crystal	space group	method	remark	result
LuCoIrGe2	I-4m2	PET-OMat-S (machine-learned potential)	without LO-TO splitting	highest zone-center phonon frequency 296 cm⁻¹
ZnNiP	F-43m	r²SCAN	-	density 6.319 g/cm³; mean distance to the nearest neighbour 2.365 Å; lattice constant a 5.462 Å; mean distance from the Zn site to its 4 nearest neighbours 2.365 Å